Computed values

With transition-state theory on r2SCAN+rVV10, we obtain for the reaction H* + H* → H2(g) (recombinative desorption) at neighbouring atoms of two dimers in one row (Si-H and Si-H) on otherwise clean silicon(001)-2×1, strained by +1.5% in-plane (2.44 nm² surface cell) (remark: this method missed its lab check on barriers; a bare dimer is flat rather than buckled in some state; on this stretched face a flat dimer may be lower) a log10 of the rate constant of crossing the barrier in s⁻¹ (400 °C) of -2.7, a log10 of the rate constant of crossing the barrier in s⁻¹ (600 °C) of 1.2, a log10 of the rate constant of crossing the barrier in s⁻¹ (800 °C) of 3.6 and a log10 of the rate constant of crossing the barrier in s⁻¹ (1000 °C) of 5.2.